| crystal | symmetry | system | theory | remark | result |
|---|---|---|---|---|---|
| (0001)-oriented β-Si3N4 capped with F and NH at respective areal densities of 6.0 and 6.0 per nm² | - | etch step (*N)2(*NH)SiF + HF(g) + HF(g) → (*N)2SiF2···*NH2 + HF(g) (HF adding across the Si-N back bond (to *NH), with a second HF as the proton's relay), simulation cell of 1.50 nm² | transition-state theory on r2SCAN+rVV10 | this method missed its lab check on barriers; a lower path may exist | base-10 logarithm of the first-order rate constant in s⁻¹ for reaction of the adsorbed reactant at 25 °C -4.7; base-10 logarithm of the first-order rate constant in s⁻¹ for reaction of the adsorbed reactant at 250 °C 1.6; base-10 logarithm of the first-order rate constant in s⁻¹ for reaction of the adsorbed reactant at 600 °C 4.8 |
| D022 Ga3Nb | - | - | r2SCAN + Boltzmann transport with electron-phonon scattering | this method missed its lab check | ρph along the a axis at 295 K 23.9 μΩ cm; ρc(295 K), phonon-limited 25.0 μΩ cm; phonon-limited resistivity 3/Tr(σ) at 295 K 24.3 μΩ cm; electron mean free path λ at 295 K, from the ρλ product and the phonon-limited resistivity 22.7 nm |
| Si | - | substitutional Ta impurity (Ta_Si), charge -1, spin 1, about Td symmetry, nucleus: Si with 3 Si at 2.34 Å and 1 Ta at 2.49 Å, 2.49 Å from the atom with the most spin, mean of 4 alike | DFT-HSE06 | the isotropic part lacks core polarization | ²⁹Si principal hyperfine coupling constant (smallest in magnitude) 27.9 MHz; ²⁹Si principal hyperfine coupling constant (intermediate in magnitude) 27.9 MHz; largest-magnitude principal value of the ²⁹Si hyperfine tensor 29.7 MHz |
| amorphous Al2O3 with 7.2 OH per nm² | - | reaction Si2H6 → SiH2(SiH3)* + H*, 1.11 nm² cell, gas at 10 Pa | transition-state theory on ωB97M-V//r2SCAN+rVV10 | r2SCAN+rVV10 missed its lab check on sticking probabilities; a lower path may exist; includes a surface proton's move; one patch of a glass that a learned potential made; the saddle may be that of another motion; the slab has a lower form; with estimated vibrations | common logarithm of the forward reaction rate coefficient (per second, from the adsorbed state) at 250 °C -2.6 |
| gaseous SiH(CF3) | - | name: hydrido(trifluoromethyl)silicon | ωB97X-D3(BJ) | - | Hirshfeld charge of the silicon atom 0.29 e; Hirshfeld charge of the hydrogen atom -0.08 e; net Hirshfeld charge on the CF3 ligand -0.20 e |
| H-terminated GaN(0001) apart from the reaction site | - | reaction OH* + H* → O* + H2(g) (elimination from an adsorbed fragment; the group's H leaves with the other site's H) at two neighbouring top atoms (Ga-OH and Ga-H), three out of four top-layer atoms carry H, 1.05 nm² simulation cell | r2SCAN+rVV10 | not checked against measurements; the surface rearranged as it relaxed | reaction energy ΔEr to the isolated products 1.26 eV; ΔE_rxn (adsorbed products, before desorption) 1.14 eV; energy needed to release the adsorbed product into the gas phase 0.11 eV |
| alpha-cristobalite SiO2 (101) surface carrying 4.9 × 10¹⁴ single silanols/cm² | - | band of the umbrella of CH3 bonded to Ga (2 modes per cell) at the reacting site after the step O-H* + GaMe3 → O-GaMe2* + CH4, in-plane cell area of 1.6 nm² | r2SCAN+rVV10 | such values missed their lab check in r2SCAN+rVV10; the product may have lower forms | intensity-weighted average harmonic wavenumber 1229 cm⁻¹; ω_harm (D in place of H) 957 cm⁻¹ |
| wet-chemical oxidation by aqueous HO2⁻ of the Si-Si bond of SiF2-Si on a Si(100)-like edge of a 10-atom Si cage cluster passivated with H | - | 3 extra explicit H2O, [etchant] = 1 M, multistep oxidation, not the lowest path found | r2SCAN-D4/SMD//B3LYP-D4 | this method missed its lab check; rough, as a constrained structure stands in for a saddle | Δ‡G at 25 °C (greatest increase from the reactants or any preceding local minimum) 34.1 kJ mol⁻¹ |
| Mo(NH2)Br2* → MoBr2* + NH2* on the Mo/N-terminated β-Mo2N(001) surface | - | - | rev-vdW-DF2 | this method puts whole depositions too far uphill | ΔE of reaction with adsorbates at infinite separation 0.03 eV |
| the reaction Ni(CH2CHCH2)(Cp)* → Ni(cyclo[CCHCHCHCH])(CH2CHCH2)* + H* on Al/Ni-terminated NiAl(110) | - | - | rev-vdW-DF2 | this method missed its lab check | activation barrier relative to the adsorbed reactant 0.79 eV; transition-state energy relative to the gas-phase reactant 0.19 eV |
| bare TiN(100) surface | - | N,N-dimethylaniline adsorbed, supercell area 1.16 nm², p_gas = 10 Pa | transition-state theory on r2SCAN+rVV10 | not checked against measurements | log₁₀ of the equilibrium fractional surface coverage of the undissociated molecule at 250 °C, reactions excluded -1.3 |
| single fluorine atom adsorbed on a suspended InSe monolayer | - | - | DFT-HSE06 | the same atoms are lower as another defect; such sites, shapes and spins missed their lab check | net spin magnetic moment (q = +1) 0.0 μ_B; d(F–In) to the nearest neighbour at q = +1 1.95 Å; Bader partial charge on the F atom, cell charge +1 -0.74 e; net spin magnetic moment (q = 0) 1 μ_B; d(F–In) to the nearest neighbour at q = 0 1.96 Å; z(F) − z(outer atomic plane), charge state q = 0 2.46 Å |
| hydrogenated amorphous silicon nitride (SiN:H) with 20% H (modelled as Si44N62H26) | - | reaction Si-H + HF → Si-F + H2 of one molecule with one Si-H bond, mean over 3 typical bonds | PBE0-D3(BJ) on r2SCAN+rVV10 geometries | barely checked against measurements; the glass is a bond-switching model; probably about 0.2 eV too low, to judge by coupled cluster on molecules | ETS (vs. free gas + empty glass) 1.45 eV; activation energy Ea from the lowest-energy pre-reaction state at the bond 1.85 eV |
| adsorbed Ru monomer on W(110) stretched biaxially by 3% | - | - | DFT-PBEsol | not checked against measurements | hopping diffusion barrier E_hop along the lowest-barrier direction 0.862 eV |
| 4H-SiC | - | P–O defect pair (P_Si–O_i), 4H polytype, charge +1, C1 symmetry, local vibrational mode: the 3rd highest of 3 found about its light atoms, mostly of atoms other than the defect's O and P, in a phonon gap | HSE06 at r2SCAN's lattice | its lab check passed, but had no case like this; the defect has a further local mode, which wasn't calculated | wave number within the harmonic approximation 713 cm⁻¹ |
| adsorbed cyclo-CH2CHCHCHCHCH on the (111) surface of rhodium | - | - | optB88-vdW//rev-vdW-DF2 | the same calculation in rev-vdW-DF2 missed its lab check | E_form using CH4 gas and H2 gas as references 4.14 eV |
| the Σ3 (110)/(114)[1-10] asymmetric tilt grain boundary in fcc Au | - | - | LAK + Landauer transport | the same calculation in r2SCAN missed its lab check | AR 0.137 fΩ m²; mean electron reflectivity seen from the (110) grain 12.2 %; mean electron reflectivity seen from the (114) grain 9.51 %; Landauer conductance per unit area 0.7952 ×10¹⁵ S/m² |
| α-Ga2O3 | R-3c | Ge on Ga's site, charge +1 | DFT-r2SCAN | - | minimum principal value of the onsite force-constant tensor Φii of the germanium atom 24.4 eV/Å²; Ge self-force constant in the principal direction of intermediate stiffness 28.3 eV/Å²; on-site force constant of Ge along the stiffest direction 28.3 eV/Å² |
| CH3C(O)CHCCH2 adsorbed on the Al/Ir termination of IrAl(110) | - | - | detailed balance with unit sticking on RPBE//rev-vdW-DF2 | the same calculation in rev-vdW-DF2 missed its lab check on binding energies | common logarithm of the desorption rate coefficient k_des in s⁻¹ at 200 °C 3.6; common logarithm of the desorption rate coefficient k_des in s⁻¹ at 300 °C 6.3; common logarithm of the desorption rate coefficient k_des in s⁻¹ at 400 °C 8.3 |
| polar tetragonal (P4mm) KNbO3(001) slab between the (001) faces of two short-circuited aluminum electrodes | - | 17 cation planes thick, ending in NbO2, fcc Al strained to fit the film, abrupt single-domain model | TASK on r2SCAN+rVV10 geometries | the same calculation in HSE06 missed its lab check; sensitive to the k-mesh; carriers spilled into the film in r2SCAN+rVV10, so barriers and fields reflect a pinned band edge, not the interface | conduction-band offset from the electrode Fermi level (P away from the interface) -0.33 eV; electron barrier height for polarization directed toward the interface -0.31 eV; Φp (P pointing away from the interface) 2.77 eV; Schottky barrier for holes ΦBp (P toward the contact) 2.76 eV |
| elementary step CH3N(CH3)CH2CHN(CH3)CH3* + * → CH3N(CH3)CH2CH* + N(CH3)2* on Si-terminated CoSi2(111) | - | - | harmonic transition-state theory on rev-vdW-DF2 | this method missed its lab check on barriers | log₁₀ of the forward rate constant kf (s⁻¹) at 200 °C 7.9; log₁₀ of the forward rate constant kf (s⁻¹) at 300 °C 8.9; log₁₀ of the forward rate constant kf (s⁻¹) at 400 °C 9.6; log10 of the site-normalized backward rate constant in s⁻¹ at unit coverages, 300 °C -0.5 |
| argutite (GeO2) | - | Al–vacancy defect pair (Al_Ge–V_O), charge +1, atom: Al with 5 O at 1.76 to 1.88 Å, part of the defect | DFT-r2SCAN | - | ground-state Bader charge of Al 2.51 e |
| ZnGaInO4 | #10 | Ag-for-Ga substitution (Ag_Ga), cation-ordered cell, M = 1 μB at charge +1, M = 0 μB at charge 0 | DFT-r2SCAN | one charge would lose its carrier to a band; depends on the cell's size | mass-weighted lattice relaxation ΔQ between the +1 and 0 charge states 0.55 amu^½ Å; largest atomic displacement between the +1 and 0 charge states 0.03 Å |
| HI adsorbed on the Mo(321) surface | - | - | detailed balance with unit sticking on RPBE//rev-vdW-DF2 | the same calculation in rev-vdW-DF2 missed its lab check on binding energies | common logarithm of the desorption rate coefficient k_des in s⁻¹ at 200 °C 11.0; common logarithm of the desorption rate coefficient k_des in s⁻¹ at 300 °C 11.7; common logarithm of the desorption rate coefficient k_des in s⁻¹ at 400 °C 12.1 |
| isolated neutral Co–Cs atom pair | - | lowest-energy spin-unrestricted solution found | scalar-relativistic r2SCAN | - | ⟨S**2⟩ at r = 2.2 Å 2.07; ⟨S**2⟩ at r = 2.4 Å 2.05 |
| the aqueous cleavage of the Si-H bond of SiH(SiH3)2-H (a cluster model of silicon) by water | - | no further explicit waters, etchant at 1 mol/L, direct path with no adduct | ωB97M-V/C-PCM//B3LYP-D4 | this method missed its lab check | Δ‡G at 25 °C (greatest increase from the reactants or any preceding local minimum) 177.8 kJ mol⁻¹; log10(k_Eyring/s⁻¹) per bond at 25 °C in pure water -18.4 |
| gas-phase reaction AlCl3(PMe3) → AlCl3 + PMe3 | - | - | CCSD(T)//PBE0-D3(BJ) | - | BDE at 298 K 145.6 kJ mol⁻¹ |
| single Ga atom on freestanding GaSe monolayer with one Se vacancy in the top Se layer | - | at the saddle point for penetration through the sheet | r2SCAN+rVV10 | - | out-of-plane position relative to the sheet center plane -3.05 Å; Bader charge on the Ga atom 0.52 e; local magnetic moment on the Ga atom from Hirshfeld partitioning 0.10 μ_B; total magnetisation 1 μ_B; nearest-neighbor Ga–Se distance 2.28 Å; shortest Ga–Ga interatomic distance 2.43 Å |
| adsorbed Ru monomer at a type-B step (triangular microfacet) on Pt(111) | - | - | DFT-PBEsol | the same calculation in r2SCAN+rVV10 missed its lab check on barriers | Ed on the upper terrace (hop mechanism) 0.219 eV; ledge diffusion barrier, hopping at the foot of the step 0.683 eV; energy barrier for an adatom at the upper step edge to hop down to the lower terrace 0.700 eV; Ehrlich–Schwoebel barrier for hopping (step-descent saddle energy minus terrace saddle energy) 0.356 eV; exchange barrier for interlayer transport down the step, measured from the upper-edge site 0.308 eV; Ehrlich–Schwoebel barrier for exchange (step-descent saddle energy minus terrace saddle energy) -0.036 eV |
| B1 HfC | - | - | PBEsol + Boltzmann transport with electron-phonon scattering | the same calculation in r2SCAN missed its lab check | phonon contribution to the electrical resistivity at 295 K 13.1 μΩ cm; electron mean free path λ at 295 K, from the ρλ product and the phonon-limited resistivity 20.6 nm |
| clean Cu(111) | - | reaction HfI4 → HfI3* + I* at a full inhibitor layer of pyridine (bound by pyridine → C5H4N* + ½ H2; 4.7 per nm²), supercell area 1.48 nm², p_gas = 10 Pa | transition-state theory on optB88-vdW//r2SCAN+rVV10 | not checked against measurements; the inhibitors move aside, over an unknown barrier; the product can fall back, so it assumes a further step that takes 1 s; with estimated vibrations | log10 of the site-normalised net rate (s⁻¹) at 150 °C, parallel reactions not considered -18.1; log10 of the site-normalised net rate (s⁻¹) at 250 °C, parallel reactions not considered -17.2; log10 of the site-normalised net rate (s⁻¹) at 350 °C, parallel reactions not considered -16.6 |
| amorphous TiO2 with 4.1 OH/nm² | - | reaction EtOH → OEt* + H* (by O-H scission; EtOH = ethanol), A = 1.46 nm² per cell | r2SCAN+rVV10 | one patch of a glass that a learned potential made | final-state (FS) bond length of the new H–O bond 0.98 Å; final-state (FS) bond length of the new O–Ti bond 1.77 Å |